In experiments on GaSe (phase not stated), the electron affinity is 3.35 eV. Within LAK, a 2D slab of beta-GaSe [P6_3/mmc, hexagonal] (1-layer slab) is found to have an electron affinity of 3.31 eV.
Within r²SCAN+D3(BJ), a 2D slab of BiSb3Se2Te4 [Pm, monoclinic] (1-layer slab) (remark: doubtful) is found to have an electron affinity of 4.05 eV.